Computed values

1. O vacancy near the amorphous HfO2/amorphous In3GaZn2O8 interface, 1.4 Å into the amorphous HfO2 from interface 2, total charge 0, reaction: the O vacancy + H2 → 2 H on its cations: r²SCAN + harmonic transition-state theory (remark: one path at one site in one model; the H2 is bound to the site; the start is hardly a minimum; only H's modes are counted, with one too many at the saddle; no tunnelling; not checked against measurements) forward H/D kinetic isotope effect at 125 °C 1.4, forward H/D kinetic isotope effect at 400 °C 1.2
2. SiO2 on biaxially strained Si0.75Ge0.25(001) (in-plane lattice constant of Si), Si dangling bond (backed by two Si and one Ge, a model of the Pb1 centre) near the interface, 1.0 Å into the Si0.75Ge0.25 from interface 1, total charge 0, reaction: Si-H + HF → Si-F + H2: r²SCAN + harmonic transition-state theory (remark: one path at one site in one model; the reactants have a lower arrangement; only H's modes are counted; no tunnelling; not checked against measurements) forward H/D kinetic isotope effect at 125 °C 3.0, forward H/D kinetic isotope effect at 400 °C 2.2
3. an O vacancy near the interface of amorphous Al2O3 on ZnO(11-20), 1.7 Å into the amorphous Al2O3 from interface 1, total charge +1, reaction: H in the O vacancy → the vacancy + H on a nearby anion: r²SCAN + harmonic transition-state theory (remark: one path at one site in one model; only H's modes are counted; no tunnelling; not checked against measurements) forward H/D kinetic isotope effect at 125 °C 1.8, forward H/D kinetic isotope effect at 400 °C 1.6, reverse H/D kinetic isotope effect at 125 °C 4.0, reverse H/D kinetic isotope effect at 400 °C 2.4
4. an O vacancy near the interface of amorphous Al2O3 on amorphous SiO2, 1.2 Å into the amorphous Al2O3 from interface 1, total charge +2, reaction: H in the O vacancy + H on a nearby anion → the vacancy + H2: r²SCAN + harmonic transition-state theory (remark: one path at one site in one model; an end point may not be fully relaxed; more than one step, with one saddle converged; the reactants have a lower arrangement; only H's modes are counted, with one too many at the saddle; no tunnelling; not checked against measurements) forward H/D kinetic isotope effect at 125 °C 1.4, forward H/D kinetic isotope effect at 400 °C 1.1
5. Si DB backed by three N atoms near the interface of Si3N4 with the polar faces of GaN, 1.0 Å into the amorphous Si3N4 from interface 2, the N face, (000-1), of GaN against Si3N4, total charge 0, reaction: Si-H → bare Si + H on a nearby anion: r²SCAN + harmonic transition-state theory (remark: one path at one site in one model; the bonds that change differ from those named; only H's modes are counted; no tunnelling; not checked against measurements) forward H/D kinetic isotope effect at 125 °C 2.2, forward H/D kinetic isotope effect at 400 °C 1.7, reverse H/D kinetic isotope effect at 125 °C 3.9, reverse H/D kinetic isotope effect at 400 °C 2.4
6. •Si≡(Ge,O,Si) dangling bond near the interface of the HfO2/SiO2/Si0.75Ge0.25(001) stack with the Si0.75Ge0.25 strained to Si, 0.6 Å into the Si0.75Ge0.25 from interface 1, the upper (001) face of Si0.75Ge0.25 against SiO2, total charge 0, reaction: Si• + H2 → Si-H + H: r²SCAN + harmonic transition-state theory (remark: one path at one site in one model; the released atom ends up bonded, not free; only H's modes are counted; no tunnelling; the same calculation in HSE06 missed its lab check) forward H/D kinetic isotope effect at 125 °C 4.5, forward H/D kinetic isotope effect at 400 °C 2.9, reverse H/D kinetic isotope effect at 125 °C 3.8, reverse H/D kinetic isotope effect at 400 °C 2.2
7. Si dangling bond (three O back bonds) near the SiO2/Si(001) interface (model 3), 3.6 Å into the amorphous SiO2 from interface 2, total charge 0, reaction: Si-H + HF → Si-F + H2: r²SCAN + harmonic transition-state theory (remark: one path at one site in one model; more than one step, with one saddle converged; only H's modes are counted; no tunnelling; not checked against measurements) forward H/D kinetic isotope effect at 125 °C 3.5, forward H/D kinetic isotope effect at 400 °C 2.3, reverse H/D kinetic isotope effect at 125 °C 1.6, reverse H/D kinetic isotope effect at 400 °C 1.8
8. O_3≡Si• defect near the interface of SiO2 on the polar faces of 4H-SiC, 4.6 Å into the amorphous SiO2 from interface 1, the Si face, (0001), of 4H-SiC against SiO2, total charge 0, reaction: Si-H → bare Si + H on a nearby anion: r²SCAN + harmonic transition-state theory (remark: one path at one site in one model; only H's modes are counted; no tunnelling; the same calculation in HSE06 missed its lab check) forward H/D kinetic isotope effect at 125 °C 2.1, forward H/D kinetic isotope effect at 400 °C 1.7, reverse H/D kinetic isotope effect at 125 °C 3.8, reverse H/D kinetic isotope effect at 400 °C 2.4
9. non-defect Ga-O bond near the interface of a-InGaZn4O7 covered by a-HfO2, 2.1 Å into the amorphous InGaZn4O7 from interface 1, total charge 0, reaction: Ga-O + H2 → Ga-H + H-O: r²SCAN + harmonic transition-state theory (remark: one path at one site in one model; only H's modes are counted; no tunnelling; not checked against measurements) forward H/D kinetic isotope effect at 125 °C 2.3, forward H/D kinetic isotope effect at 400 °C 2.0
10. a Ga dangling bond (backed by two As and one O) near the interface of Al2O3 on Ga-terminated GaAs(001), 0.8 Å into the GaAs from interface 1, the upper cation-terminated (001) face of GaAs against Al2O3, total charge +1, reaction: Ga-H + H in a bond of the channel → bare Ga + H2: r²SCAN + harmonic transition-state theory (remark: one path at one site in one model; the bonds that change differ from those named; the reactants have a lower arrangement; only H's modes are counted; no tunnelling; not checked against measurements) forward H/D kinetic isotope effect at 125 °C 2.7, forward H/D kinetic isotope effect at 400 °C 1.9
11. non-defect In-O bond near the interface of a-InGaZnO4 covered by a-SiO2, 1.8 Å into the amorphous InGaZnO4 from interface 1, total charge 0, reaction: In-O + H2 → In-H + H-O: r²SCAN + harmonic transition-state theory (remark: one path at one site in one model; only H's modes are counted; no tunnelling; not checked against measurements) forward H/D kinetic isotope effect at 125 °C 2.2, forward H/D kinetic isotope effect at 400 °C 2.0
12. Ge dangling bond backed by two Si and one Ge near the interface of SiO2 on relaxed Si0.5Ge0.5(001), 1.4 Å into the Si0.5Ge0.5 from interface 1, total charge 0, reaction: Ge-H → bare Ge + H in a nearby bond: r²SCAN + harmonic transition-state theory (remark: one path at one site in one model; only H's modes are counted; no tunnelling; the same calculation in HSE06 missed its lab check) forward H/D kinetic isotope effect at 125 °C 2.0, forward H/D kinetic isotope effect at 400 °C 1.7, reverse H/D kinetic isotope effect at 125 °C 1.7, reverse H/D kinetic isotope effect at 400 °C 1.5
13. As dangling bond with one As, one Ga and one In back-bond near the Al2O3/As-terminated In0.5Ga0.5As(001) interface, 1.4 Å into the In0.5Ga0.5As from interface 2, the lower As-terminated (001) face of In0.5Ga0.5As against Al2O3, total charge +1, reaction: As-H + H in a bond of the channel → bare As + H2: r²SCAN + harmonic transition-state theory (remark: one path at one site in one model; the bonds that change differ from those named; more than one step, with one saddle converged; the reactants have a lower arrangement; only H's modes are counted, with one too many at the saddle; no tunnelling; not checked against measurements) forward H/D kinetic isotope effect at 125 °C 1.4, forward H/D kinetic isotope effect at 400 °C 1.1
14. an O vacancy near the interface of amorphous HfO2 on amorphous InGaZnO4, 0.5 Å into the amorphous InGaZnO4 from interface 2, total charge +2, reaction: H in the O vacancy + H on a nearby anion → the vacancy + H2: r²SCAN + harmonic transition-state theory (remark: one path at one site in one model; the reactants have a lower arrangement; only H's modes are counted; no tunnelling; not checked against measurements) forward H/D kinetic isotope effect at 125 °C 2.3, forward H/D kinetic isotope effect at 400 °C 1.9
15. an O vacancy near the interface of amorphous HfO2 on amorphous SiO2, 0.3 Å into the amorphous HfO2 from interface 1, total charge +1, reaction: H in the O vacancy → the vacancy + H on a nearby anion: r²SCAN + harmonic transition-state theory (remark: one path at one site in one model; only H's modes are counted, with one too many at the saddle; no tunnelling; not checked against measurements) forward H/D kinetic isotope effect at 125 °C 1.4, forward H/D kinetic isotope effect at 400 °C 1.2
16. an O vacancy near the interface of amorphous HfO2 on amorphous In2O3, 1.0 Å into the amorphous HfO2 from interface 1, total charge +2, reaction: among the atoms of H in the O vacancy + H on a nearby anion, a step that breaks In-H, Hf-H and O-H and forms In-H, Hf-H and O-H: r²SCAN + harmonic transition-state theory (remark: one path at one site in one model; a more direct path may be much lower; only H's modes are counted; no tunnelling; not checked against measurements) forward H/D kinetic isotope effect at 125 °C 1.5, forward H/D kinetic isotope effect at 400 °C 1.4, reverse H/D kinetic isotope effect at 125 °C 1.5, reverse H/D kinetic isotope effect at 400 °C 1.4